TaNb2CN2 in C2 / WC / density of states within about 0.2 eV of the Fermi level: 0.434 states/eV per atom
Pb2BiVO6 in P4/mmm / PBE (remark: not the ground state) / density of states within about 0.2 eV of the Fermi level: 0.100 states/eV per atom / spin polarisation near the Fermi level: 46.69 % / largest spin moment on one atom: 1.139 μB
ZrW2MoN4 in P2/m, +0.8% uniaxial strain along [100] / PBE (remark: doubtful: the k-mesh, or the interpolation on it, may be too coarse) / density of states within about 0.2 eV of the Fermi level: 0.419 states/eV per atom
tantalum(IV) telluride (TaTe2), two-dimensional crystal / r2SCAN / density of states within about 0.2 eV of the Fermi level: 0.884 states/eV per atom / mean in-plane Young's modulus of the sheet: 71.37 N/m